Calculated properties

formula  space group  case  functional  remark  defect formation enthalpy ΔH_f [eV]
Mo2WTaSe8  Pmm2  neutral W-on-Mo antisite defect (site 1 of 2), 24-atom supercell, referenced to the pure elements  PET-OMat-S (machine-learned potential)  doubtful: it includes the strain energy of another functional's geometry  0.4
ordered Ga0.5Al0.5P0.25Sb0.75  R3m  neutral vacancy on the P sublattice, 32-atom supercell, referenced to the pure elements  LDA  doubtful: it includes the strain energy of another functional's geometry  2.6